Calculated properties

crystal, space group, theory, result
gallium niobium fluoride (GaNb₂F₁₁), "Ibam, No. 72", r²SCAN shifted to the HSE06 gap, "absorption threshold for vertical transitions at α = 1 μm⁻¹ 3.89 eV; computed energy difference ΔE (absorption onset minus band gap) 0.14 eV; absorption threshold for vertical transitions at α = 10 μm⁻¹ 4.08 eV; α_direct at λ = 589 nm 0.00 per μm; ideal solar cell efficiency η (thickness L = 0.5 μm, direct absorption) 0.1 %"
Mn-Ni-Sn compound Mn₅Ni₈Sn₃, "R-3m, No. 166", r²SCAN, number of 5p electrons per tin atom in filled states 3.4; DOS-weighted average of E − EF over occupied Sn 5p states -4.36 eV
Ba6BiTe2At3, C2/m, r²SCAN+rVV10, product of resistivity and electron mean free path along the least favourable axis 40.4 ×10⁻¹⁶ Ω m²
FeGeMoO₆, "P4₂nm, No. 102", r²SCAN+U, molybdenum electric field gradient (Vzz) 8.99 ×10²¹ V/m²; ηQ(Mo) 0.75; magnitude of the Mo quadrupole coupling constant 4.78 MHz; highest Mo NQR frequency 1.32 MHz